Calculated properties

crystal & space group & method & density of states within about 0.2 eV of the Fermi level [states/eV per atom] & mean Fermi velocity [10⁵ m/s] & spin polarisation near the Fermi level [%] & largest spin moment on one atom [μB] \\
\hline
tetragonal TiMnRu$_2$ & P4/mmm & DFT (r2SCAN) & 0.461 & 4.547 & 56.93 & 3.557 \\